Simulation summary

An O atom (bonded to 1 In and 3 Ga; 3.17 Å from the defect) at an O vacancy (charge +2; the missing O was bonded to 1 In and 2 Ga; nearest metals Ga at 2.1 Å, In at 2.2 Å, Ga at 2.4 Å, Zn at 3.0 Å and Ga at 3.0 Å) in a-InGaZnO$_{4}$ cooled at a rate of 270 × 10¹² K/s was studied in LAK on r2SCAN geometries (remark: such values missed their lab check; a learned potential made the glass; includes a lasting rearrangement of the glass), where its quadrupole coupling C_Q of ¹⁷O equals -2.82 MHz.